Task: estimate the rev-vdW-DF2 result for CH3CH(CH3)OH* → CH3CH(CH2)OH* + H* on Rh(111) precovered with 9.9 F/nm² (periodic surface cell of 1.01 square nanometres) (remark: this method missed its lab check on clean surfaces' barriers; any barrier to entering the layer is left out).
Answer: transition-state energy relative to the gas-phase reactant -0.82 eV

Q: What does RPBE//rev-vdW-DF2 give for MoI4* → MoI3* + I* on Mo(110) precovered with 10.7 H/nm² (periodic surface cell of 1.12 square nanometres) (remark: the barrier may be too high, as the path starts above the reactants' lowest state; any barrier to entering the layer is left out)?
A: The transition-state energy relative to the gas-phase reactant is -2.54 eV.

Q: What does optB88-vdW//rev-vdW-DF2 give for the reaction SiCl3OH* → SiCl3* + OH* on Si-terminated tetragonal WSi2(112) precovered with 12.9 O per nm² (1.24 nm² cell) (remark: the same calculation in rev-vdW-DF2 missed its lab check on clean surfaces' barriers; the surface itself rearranges; may include a further rebuilding of the surface; only an estimate, as no saddle converged)?
A: The transition-state energy relative to the gas-phase reactant is 0.47 eV.

Q: What does r2SCAN+rVV10//rev-vdW-DF2 give for the reaction NiCp2* → Ni(cyclo[CCHCHCHCH])(Cp)* + H* on Ni/Si-terminated NiSi(111) precovered with 3.9 I per nm² (1.54 nm² cell) (remark: the same calculation in rev-vdW-DF2 missed its lab check on clean surfaces' barriers; any barrier to entering the layer is left out)?
A: The transition-state energy relative to the gas-phase reactant is -0.40 eV.

Task: estimate the rev-vdW-DF2 result for the reaction Cu(iPr-amd)* → Cu(CH3CH(CH2)NC(CH3)NCH(CH3)CH3)* + H* on Al-terminated θ-CuAl2(001) precovered with 2.7 CH3CH(CH2)CH3 per nm² (1.83 nm² cell, iPr-amd: N,N'-diisopropylacetamidinate) (remark: this method missed its lab check on clean surfaces' barriers; the surface itself rearranges; counts from the reactant's rearranged layer; the search may have missed a lower arrangement of the layer).
Answer: transition-state energy relative to the gas-phase reactant -2.67 eV and transition-state energy relative to that on the clean surface, both referenced to the gas phase 0.20 eV

Q: What does rev-vdW-DF2 give for the reaction SiH3Cl* → SiH3* + Cl* on Si-terminated C54-TiSi2(111) precovered with 15.4 F per nm² (1.36 nm² cell) (remark: this method missed its lab check on clean surfaces' barriers; the layer has a lower arrangement that the search missed; the barrier may be too high, as the path starts above the reactants' lowest state; the surface itself rearranges; counts from the reactant's rearranged layer; the top may be too high, as its layer is in a higher form than the reactant's; may include a further rebuilding of the surface)?
A: The transition-state energy relative to the gas-phase reactant is 1.63 eV.

Q: What does r2SCAN+rVV10//rev-vdW-DF2 give for the reaction Ru(cymene)(tmm)* → Ru(tmm)* + cymene* on Ru(0001) precovered with 10.1 H per nm² (1.59 nm² cell, cymene: p-cymene, tmm: trimethylenemethane) (remark: the same calculation in rev-vdW-DF2 missed its lab check on clean surfaces' barriers; the search may have missed a lower arrangement of the layer; any barrier to entering the layer is left out; DFT didn't follow the whole path)?
A: The transition-state energy relative to the gas-phase reactant is -0.78 eV.

Q: What does r2SCAN+rVV10//rev-vdW-DF2 give for the reaction Ni(iPr-amd)2* → Ni(CH3CH(CH2)NC(CH3)NCH(CH3)CH3)(iPr-amd)* + H* on Al/Ni-terminated NiAl(110) precovered with 8.5 H per nm² (1.64 nm² cell, iPr-amd: N,N'-diisopropylacetamidinate) (remark: the same calculation in rev-vdW-DF2 missed its lab check on clean surfaces' barriers; the barrier may be too low, as DFT didn't follow the whole path; any barrier to entering the layer is left out)?
A: The transition-state energy relative to the gas-phase reactant is -0.46 eV.

Q: What does RPBE//rev-vdW-DF2 give for dissociation of adsorbed Ir(hfac)(CO)2 into adsorbed Ir(CF3C(O)CC(CF3)O)(CO)2 and adsorbed H on Ir(111) carrying 5.6 preadsorbed CO per nm² (1.61 nm² cell, hfac: hexafluoroacetylacetonate)?
A: The transition-state energy relative to the gas-phase reactant is 3.08 eV.

Q: What does r2SCAN+rVV10//rev-vdW-DF2 give for the reaction SiH2I2* → SiH2I* + I* on Si-terminated NbSi2(10-12) precovered with 7.8 CH3 per nm² (1.53 nm² cell) (remark: the same calculation in rev-vdW-DF2 missed its lab check on clean surfaces' barriers; the saddle has no imaginary mode on a rigid slab; the surface itself rearranges; the layer rearranges into a higher form than its reference, and a lower one may exist; may include a further rebuilding of the surface; any barrier to entering the layer is left out; an earlier saddle may be higher)?
A: The transition-state energy relative to the gas-phase reactant is 0.50 eV.